DFT-PBEsol predicts that a 6-atom Mg cluster on bare tetragonal W2N(001), of the β-Mo2N type (lowest flat-lying form) (remark: the surface is metastable, as it has a lower form) has a shortest Mg-Mg distance in the cluster of 3.01 Å, a d_min(N_surf) of 2.11 Å, a Bader charge transfer from the cluster to the support (positive when the cluster loses electrons) of 6.66 e, a net Hirshfeld spin moment of the cluster of 0.0 Bohr magnetons and an adhesion energy relative to the free cluster frozen in its supported geometry (positive = bound) of 12.68 eV.